According to ωB97X-D3(BJ), the gas-phase abstraction Ru(Me-amd)2(CO)2 + H → Ru(CH3NC(CH2)NCH3)(Me-amd)(CO)2 + H2 (Me-amd: N,N'-dimethylacetamidinate) has an activation entropy at 298 K and 1 bar (from separated reactants, doublet path) of -102.9 J/(mol K) and a zero-point contribution to the activation enthalpy (from separated reactants, doublet path) of -6.3 kJ/mol.